| formula | system | functional | remark | result |
|---|---|---|---|---|
| Si3H8 adsorbed on Si-terminated Mo3Si(110) precovered with 5.9 I per nm² | 1.35 nm² cell | rev-vdW-DF2 | it may split as it lands | length of the longest Si-H bond within the adsorbed species 1.50 Å; Si–Si bond distance in the adsorbate 2.35 Å |
| SiH4 adsorbed on the Cl-precovered (8.1 nm⁻²), Si-terminated (112) surface of tetragonal MoSi2 | 1.24 nm² cell | rev-vdW-DF2 | the surface itself rearranges; the layer has a lower arrangement that the search missed; may include a further rebuilding of the surface | length of the longest Si-H bond within the adsorbed species 1.50 Å |
| Si2H6 adsorbed on Si-terminated CoSi2(111) precovered with 9.0 Cl per nm² | 1.12 nm² cell | rev-vdW-DF2 | the surface itself rearranges; may include a further rebuilding of the surface | length of the longest Si-H bond within the adsorbed species 1.50 Å; Si–Si bond distance in the adsorbate 2.34 Å |